DFT-PBEsol predicts that HfCo5NiGe6 [#35] (uniaxially strained by +0.75% along [100]) has a largest Ge–ligand distance in the first coordination shell of 2.618 Å and a mean ε_trans of -0.169 %.

DFT-PBEsol gives Sn5Ge [#22] ((001) in-plane biaxial strain of -1%) a largest Ge–ligand distance in the first coordination shell of 3.083 Å and a strain along the (001) plane normal of 0.798 %.

DFT-PBE predicts that Ni8GeSi7 [#6] (uniaxially strained by +1.2% along [001]) has a largest Ge–ligand distance in the first coordination shell of 2.722 Å and a mean ε_trans of -0.348 %.

DFT (r2SCAN) predicts that Mo2SiGe3 [#6] (external pressure of 10 GPa) has a largest Ge–ligand distance in the first coordination shell of 3.022 Å and a change in cell volume of -4.864 %.